At the DFT-r2SCAN level, SrAl4O7 in C2/c shows a vibrational frequency with the highest IR intensity of 757 1/cm, an infrared intensity I_IR of the strongest IR-active phonon of 1288 km/mol, a total infrared intensity of 7529 km/mol and a highest polar longitudinal optical phonon frequency of 1016 1/cm.

According to DFT-r2SCAN, tetragonal Ag2Cu2TiS4 in I-42m has a largest linear electro-optic coefficient of 2.30 pm/V, a maximum n³r of 46.9 pm/V and a max. EO figure of merit n³r/ε_r (ε_r parallel to the field) of 5.85 pm/V.

According to r2SCAN with spin–orbit coupling, holes in NH4AsO2 in P21/c has a maximum S²σ/τ at 300 K of 13 ×10¹⁰ W/(m K² s), a maximum S²σ/τ at 600 K of 22 ×10¹⁰ W/(m K² s) and a maximum S²σ/τ at 900 K of 27 ×10¹⁰ W/(m K² s).

At the r2SCAN+rVV10 level, monoclinic Sr2SiTe2S2 in P21/m (absolute temperature 300 K) shows a frequency at which the normalised accumulated lattice thermal conductivity for 100 nm crystallites reaches 50% of 40 1/cm and a frequency at which the normalised accumulated lattice thermal conductivity for 100 nm crystallites reaches 90% of 149 1/cm.

According to r2SCAN with spin–orbit coupling, electrons in tetragonal ordered In0.5Ga0.5S in I4/mcm (remark: The undoped crystal's own electrons and holes change the coefficient by 10 μV/K or more up to 10¹⁹ per cm³ at 300 K, up to 10²⁰ at 600 K and up to 10²⁰ at 900 K, and the second set's often at heavier doping and lower temperature too. Those values hang on the overlap, and on giving electrons and holes the same relaxation time. r2SCAN can close a real gap. HSE06 gives these bands no gap) has a 900 K Seebeck coefficient when doped to 1e+18 carriers per cubic centimeter of -3 μV/K, a 900 K Seebeck coefficient when doped to 1e+19 carriers per cubic centimeter of -9 μV/K and a 900 K Seebeck coefficient when doped to 1e+20 carriers per cubic centimeter of -55 μV/K.

According to DFT-r2SCAN, monoclinic BiRuS in P21/c has a minimum ruthenium–sulfur bond distance d_min of 2.32 Å and a minimum bismuth–sulfur bond distance d_min of 2.71 Å.

According to DFT-r2SCAN, Nb3GaC in Cmcm has a plasma frequency of 3.3 eV, an rms Fermi velocity √⟨v_F²⟩ of 0.37 ×10⁶ m/s, a DOS at E_F summed over both spin channels of 0.46 per eV per atom, a λ_ep of 0.51, an electron–phonon transport coupling constant λ_tr of 0.52 and a phonon energy at which the cumulative transport electron-phonon coupling reaches half its total of 21 meV.

At the r2SCAN+rVV10 level, Sr5As2OSe in Cmc21 (at 300 K) shows a median speed of the phonons responsible for heat conduction along the hardest heat-flow direction of 1.3 km/s and a median lifetime of phonons carrying heat along the worst-conducting direction of 5.9 ps.

At the DFT-r2SCAN level, tetragonal MgPt5P in P4/mmm shows a 298 K rms displacement ⟨u_c²⟩^(1/2) of magnesium atoms of 0.081 Å, an rms thermal displacement of Mg atoms normal to the c axis at 298 K of 0.082 Å, a 298 K rms displacement ⟨u_c²⟩^(1/2) of platinum atoms of 0.066 Å, an rms thermal displacement of Pt atoms normal to the c axis at 298 K of 0.068 Å, a 298 K rms displacement ⟨u_c²⟩^(1/2) of phosphorus atoms of 0.070 Å and an rms thermal displacement of P atoms normal to the c axis at 298 K of 0.069 Å.

At the DFT-r2SCAN level, cubic ordered In0.25Al0.75P in P-43m shows an average longitudinal optical (LO) phonon energy of 54 meV.

According to DFT-r2SCAN, monoclinic Cu2HgIn2S5 in Cm has a mean atomic volume of 22.1 Å³ per atom.

According to r2SCAN+rVV10, triclinic AgVP2Se6 in P1 has a one-dimensional r.m.s. amplitude of vibration of silver atoms at 0 K of 0.060 Å, a one-dimensional r.m.s. amplitude of vibration of vanadium atoms at 0 K of 0.045 Å, a one-dimensional r.m.s. amplitude of vibration of phosphorus atoms at 0 K of 0.047 Å and a one-dimensional r.m.s. amplitude of vibration of selenium atoms at 0 K of 0.045 Å.